Task: estimate the transition-state theory on ωB97M-V//r2SCAN+rVV10 result for the reaction O-H* + Hf(NMe2)4 → O-Hf(NMe2)3* + HNMe2 (Hf(NMe2)4 = tetrakis(dimethylamido)hafnium) at a full inhibitor layer of (dimethylamino)dimethyl(3,3,3-trifluoropropyl)silane (bound by SiMe2(C2H4CF3)(NMe2) + H* → SiC5H10F3* + C2H7N; 1.7 per nm²) on a-HfO₂ slab with 6.7 surface OH per nm² (1.19 nm² periodic slab, gas held at 10 Pa) (remark: not checked against measurements; a surface atom is drawn up, over an unknown barrier; from a constrained structure, not a true saddle; one patch of a glass that a learned potential made; the top may be a constrained point on the way into the layer; with estimated vibrations).
Answer: log10 of the net rate per site in s⁻¹, ignoring competing reactions (150 °C) -9.3, log10 of the net rate per site in s⁻¹, ignoring competing reactions (250 °C) -8.6 and log10 of the net rate per site in s⁻¹, ignoring competing reactions (350 °C) -8.2

Q: What does transition-state theory on rev-vdW-DF2//r2SCAN+rVV10 give for the reaction C12H28NSi* + H2 → SiMe2(nOct)(NMe2) + H* at a full inhibitor layer of (dimethylamino)dimethyl(octyl)silane (bound by SiMe2(nOct)(NMe2) → SiC12H28N* + ½ H2; 1.1 per nm²) on bare (100) face of TiN (1.78 nm² periodic slab, gas held at 10 Pa) (remark: r2SCAN+rVV10 missed its lab check on layers' densities and losses; crowded by its periodic images; the reference surface relaxed to a lower form)?
A: The Arrhenius activation energy of the reaction from the adsorbed state (250 °C) is 0.60 eV, the log10 of the rate constant of the reaction from the adsorbed state in s⁻¹ (250 °C) is 5.9, the log10 of the reverse rate constant in s⁻¹ (250 °C) is 3.3 and the log10 of the reaction probability per collision (250 °C) is -10.0.

Task: estimate the transition-state theory on r2SCAN+rVV10 result for the reaction [C6H6N]* + HfI4 → I* + [C6H6N]HfI3* at a full inhibitor layer of aniline (bound by aniline → C6H6N* + ½ H2; 2.7 per nm²) on W(110) (clean surface) (1.48 nm² periodic slab, gas held at 10 Pa) (remark: not checked against measurements; from a constrained structure, not a true saddle; the product can fall back, so it assumes a further step that takes 1 s; the top may be a constrained point on the way into the layer; with estimated vibrations).
Answer: log10 of the net rate per site in s⁻¹, ignoring competing reactions (150 °C) 4.0, log10 of the net rate per site in s⁻¹, ignoring competing reactions (250 °C) 1.4 and log10 of the net rate per site in s⁻¹, ignoring competing reactions (350 °C) -1.1

Q: What does transition-state theory on rev-vdW-DF2//r2SCAN+rVV10 give for the reaction [C4H9S]* + SiH(NMe2)3 → NMe2* + [C4H9S]SiH(NMe2)2 (SiH(NMe2)3 = tris(dimethylamino)silane) at a full inhibitor layer of butanethiol (bound by BuSH → C4H9S* + ½ H2; 5.7 per nm²), less one molecule per cell, on Ru(0001) (clean surface) (1.57 nm² periodic slab, gas held at 10 Pa) (remark: not checked against measurements; from a constrained structure, not a true saddle; with estimated vibrations)?
A: The log10 of the rate constant of the reaction from the adsorbed state in s⁻¹ (250 °C) is -35.0.

Q: What does RPBE//r2SCAN+rVV10 give for the reaction C8H17S* + H2O → OctSH + OH* at a full inhibitor layer of 1-octanethiol (bound by OctSH → C8H17S* + ½ H2; 6.1 per nm²) on Cu(111) (clean surface) (in-plane cell area 1.48 nm²) (remark: r2SCAN+rVV10 missed its lab check on layers' densities and losses; a higher saddle may lie on the way; a lower path may exist)?
A: The transition-state energy (relative to the separated reactants) is 1.99 eV and the largest barrier from a minimum on the path itself is 0.75 eV.

Q: What does r2SCAN+rVV10 give for HfCl4 adsorbed on a full inhibitor layer of benzoic acid (bound by PhCOOH + OH* → C7H5O2* + H2O; 3.4 per nm²), less one molecule per cell, on amorphous SiO2 with 4.1 OH per nm² (1.45 nm² cell) (remark: one patch of a glass that a learned potential made; the slab has a lower form)?
A: The shortest distance from the molecule's Hf to an inhibitor's O is 2.20 Å, the height of the precursor's Hf above the undisturbed layer's top heavy atom is -1.4 Å and the net Bader charge of the adsorbed molecule is -0.10 e.

Q: What does transition-state theory on r2SCAN+rVV10 give for the reaction [C6H5N]H* + InCp → [C6H5N]In* + CpH (InCp = (cyclopentadienyl)indium) at a full inhibitor layer of aniline (bound by aniline → C6H6N* + ½ H2; 2.6 per nm²) on Mo(110) (clean surface) (1.54 nm² periodic slab, gas held at 10 Pa) (remark: not checked against measurements; an unconfirmed saddle; with estimated vibrations)?
A: The Arrhenius activation energy of the reaction from the adsorbed state (250 °C) is 1.52 eV, the log10 of the prefactor of the reaction from the adsorbed state in s⁻¹ (250 °C) is 12.1, the log10 of the rate constant of the reaction from the adsorbed state in s⁻¹ (250 °C) is -2.5, the log10 of the reverse rate constant in s⁻¹ (250 °C) is 5.8 and the log10 of the reaction probability per collision (250 °C) is -14.3.

Task: estimate the transition-state theory on r2SCAN+rVV10 result for the reaction Ru(cymene)(chd) → Ru(chd)* + cymene* (Ru(cymene)(chd) = (1,3-cyclohexadiene)(p-cymene)ruthenium) on Pt(111) (clean surface) (1.07 nm² periodic slab, gas held at 10 Pa) (remark: this method missed its lab check on sticking probabilities; from a constrained structure, not a true saddle; its electronic state is in doubt; with estimated vibrations).
Answer: log10 of the reverse rate constant in s⁻¹ (250 °C) 4.9

Task: estimate the transition-state theory on optB88-vdW//r2SCAN+rVV10 result for the reaction Si-H* + GeCl4 → Si-GeCl3* + HCl on Si(110), with one H on each top Si atom (1.25 nm² cell, gas at 10 Pa) (remark: r2SCAN+rVV10 missed its lab check on sticking probabilities; with estimated vibrations).
Answer: log10 of the net rate per site in s⁻¹, ignoring competing reactions (150 °C) -21.5, log10 of the net rate per site in s⁻¹, ignoring competing reactions (250 °C) -17.4, log10 of the net rate per site in s⁻¹, ignoring competing reactions (350 °C) -14.5 and log10 of the net rate per site in s⁻¹, ignoring competing reactions (450 °C) -12.4